{"formula": "CdCa₂I₆", "sg": "C2/m, No. 12", "case": "neutral vacant Ca site (Va_Ca), 27-atom cell, chemical potentials of the pure elements", "xc": "r2SCAN+D3(BJ)", "formation energy [eV]": 7.2}
{"formula": "Al₅Ru₆Ti", "sg": "I4/mmm, No. 139", "case": "neutral vacant Al site (Va_Al) (site 2 of 3), 24-atom cell, chemical potentials of the pure elements", "xc": "vdW-DF-cx", "remark": "doubtful: it includes the strain energy of another functional's geometry", "formation energy [eV]": 4.5}
{"formula": "ordered Hf₀.₂₅Ti₀.₇₅O₂", "sg": "Cm, No. 8", "case": "neutral vacant O site (Va_O) (site 1 of 8), 36-atom cell, chemical potentials of the pure elements", "xc": "r2SCAN", "remark": "doubtful", "formation energy [eV]": 5.4}
{"formula": "Ga2AlN3", "sg": "Pm", "case": "neutral N vacancy (site 4 of 6), 48-atom cell, from the pure elements", "xc": "PBEsol", "formation energy [eV]": 5.2}
{"formula": "AuRbF₆", "sg": "R3̄, No. 148", "case": "neutral F self-interstitial (Fᵢ), 24-atom cell, chemical potentials of the pure elements", "xc": "PBEsol+D3(BJ)", "remark": "doubtful: it includes the strain energy of another functional's geometry", "formation energy [eV]": 0.8}
{"formula": "NaIn2GaF6", "sg": "Fm-3m", "case": "neutral Ga-on-Na antisite, 40-atom cell, from the pure elements", "xc": "PBEsol", "formation energy [eV]": 3.3}
{"formula": "In₈AuPd₆", "sg": "R3̄, No. 148", "case": "neutral vacant Pd site (Va_Pd), 30-atom cell, chemical potentials of the pure elements", "xc": "PBEsol", "formation energy [eV]": 1.4}
{"formula": "Sc₄Mg₅", "sg": "I4/mmm, No. 139", "case": "neutral vacant Mg site (Va_Mg) (next to 8 Mg and 4 Sc), in the scandium-rich limit, using a cell of 27 atoms", "xc": "PET-OMat-S (machine-learned potential)", "formation energy [eV]": 1.0}